DFT results

| compound | space group | theory | result |
|---|---|---|---|
| vanadium germanide (VGe2) | P6_222, hexagonal | DFT (r2SCAN) | vanadium site moment 0.43 μ_B |
| Mg2Cu2Zn | C2/c | DFT (r2SCAN) | magnitude of the Cu quadrupole coupling constant 21.9 MHz; highest zero-field quadrupole resonance frequency of the Cu nuclei 12.0 MHz; electric field gradient (EFG) V_zz at zinc nuclei -4.37 ×10²¹ V/m²; EFG asymmetry parameter η at the Zn site 0.36; magnitude of the Zn quadrupole coupling constant 12.9 MHz; highest zero-field quadrupole resonance frequency of the Zn nuclei 3.77 MHz |
| intermetallic YScCuAl | F-43m, cubic | DFT (r2SCAN) | reflectance at a wavelength of 450 nm 40 %; reflectance at a wavelength of 550 nm 46 %; reflectance at a wavelength of 633 nm 51 %; reflectance at a wavelength of 650 nm 51 % |
| LaRhPdSbAs | P4/nmm, tetragonal | DFT (r2SCAN) | NN Rh–As separation 2.47 Å; NN Rh–Sb separation 2.62 Å; NN Pd–Sb separation 2.69 Å; NN La–As separation 3.27 Å |